DFT results

* BeGeP2 (I-42d): HSE06+SOC undoped carriers of each sign (900 K) 3.9e+15 per cm³
* Ag2MgGeTe4 (I-42m): r²SCAN+SOC (remark: The undoped crystal's own electrons and holes change the coefficient by 10 μV/K or more up to 10¹⁸ per cm³ at 300 K, up to 10¹⁹ at 600 K and up to 10²⁰ at 900 K, and the second set's often at heavier doping and lower temperature too. Those values, of which some even have their sign reversed, hang on the gap, and on giving electrons and holes the same relaxation time. r2SCAN usually makes a gap too narrow. HSE06 gives these bands a gap of 0.60 eV) undoped carriers of each sign (300 K) 4.9e+16 per cm³, undoped carriers of each sign (600 K) 2.2e+18 per cm³, undoped carriers of each sign (900 K) 1.3e+19 per cm³
* Ba5Hf4S13 (I4/mmm): r²SCAN+SOC (remark: The undoped crystal's own electrons and holes change the coefficient by 10 μV/K or more up to 10¹⁹ per cm³ at 900 K, and the second set's often at heavier doping and lower temperature too. Those values hang on the gap, and on giving electrons and holes the same relaxation time. r2SCAN usually makes a gap too narrow. HSE06 gives these bands a gap of 1.37 eV) undoped carriers of each sign (600 K) 1.7e+16 per cm³, undoped carriers of each sign (900 K) 5.5e+17 per cm³
* CaZnPb (P63mc): r²SCAN+SOC (remark: The undoped crystal's own electrons and holes change the coefficient by 10 μV/K or more up to 10²⁰ per cm³ at 300 K, up to 10²⁰ at 600 K and up to 10²¹ at 900 K, and the second set's often at heavier doping and lower temperature too. Those values, of which some even have their sign reversed, hang on the overlap, and on giving electrons and holes the same relaxation time. r2SCAN can close a real gap. HSE06 gives these bands no gap) undoped carriers of each sign (300 K) 3e+20 per cm³, undoped carriers of each sign (600 K) 3.2e+20 per cm³, undoped carriers of each sign (900 K) 3.7e+20 per cm³
* iron trialuminide (P42/mnm): HSE06+SOC undoped carriers of each sign (300 K) 1.1e+14 per cm³, undoped carriers of each sign (600 K) 1.9e+17 per cm³, undoped carriers of each sign (900 K) 3.3e+18 per cm³
* Ag2HfTeO6 (R3): r²SCAN+SOC (remark: The undoped crystal's own electrons and holes change the coefficient by 10 μV/K or more up to 10¹⁹ per cm³ at 900 K, and the second set's often at heavier doping and lower temperature too. Those values, of which some even have their sign reversed, hang on the gap, and on giving electrons and holes the same relaxation time. r2SCAN usually makes a gap too narrow. HSE06 gives these bands a gap of 2.31 eV) undoped carriers of each sign (900 K) 2.5e+17 per cm³
* Ca4AsPO (I4mm): r²SCAN+SOC undoped carriers of each sign (900 K) 3.2e+15 per cm³
* HgP2 (Pna21): r²SCAN+SOC undoped carriers of each sign (900 K) 2.8e+16 per cm³
* AgCd2GaSe4 (Pm): HSE06+SOC undoped carriers of each sign (300 K) 2.7e+18 per cm³, undoped carriers of each sign (600 K) 1.1e+19 per cm³, undoped carriers of each sign (900 K) 2.3e+19 per cm³
* Sn2Se3S (P-1): HSE06+SOC undoped carriers of each sign (600 K) 4.4e+15 per cm³, undoped carriers of each sign (900 K) 2.9e+17 per cm³
* Ca3Ga5 (Cmcm): HSE06+SOC undoped carriers of each sign (300 K) 3.1e+21 per cm³, undoped carriers of each sign (600 K) 3.1e+21 per cm³, undoped carriers of each sign (900 K) 3.2e+21 per cm³
* iridium sesquisulfide (Pbcn): HSE06+SOC undoped carriers of each sign (900 K) 6.9e+15 per cm³